DFT results

La$_{2}$ZnPdO$_{6}$ (R-3, No. 148) by PBEsol+DMFT => theoretical energy band gap 2.42 eV